Computed values

- Rh2FeAl (Fm-3m): r2SCAN meta-GGA ρ 8.99 g/cm3, energy relative to competing phases -14 meV/atom, cohesive energy 5.51 eV atom⁻¹, total density of states (TDOS) at EF 0.95 per eV per atom
- NaFe5O8 (F-43m): r2SCAN+U largest atom-resolved magnetic moment 3.94 μB, volume magnetization μ0M 1.12 T, min(E_non-FM) − EFM -107 meV per magnetic atom